Calculated properties

compound	system	functional	remark	core-level O 1s binding energy (from the vacuum level of the adsorbate-free surface, calibrated to one measured line) [eV]	core-level O 1s binding-energy shift (relative to the substrate's own line) [eV]
α-cristobalite SiO2(101) with 4.9 single silanols per nm²	surface O atom (bonded to Si, and to Si of the adsorbate; level with the adsorbate-free surface's top heavy atom) beside the adsorbed product of the step O-SiMe2(NMe2)* + H2O2 → O-SiMe2(OOH)* + HNMe2 (earlier: SiMe2(NMe2)2 binds at O-H and loses NMe2 as HNMe2), coverage 0.61 per nm²	HSE06 ΔSCF on r2SCAN+rVV10 geometries	its lab check passed, but had no case like this; the product may have lower forms	537.68	-0.27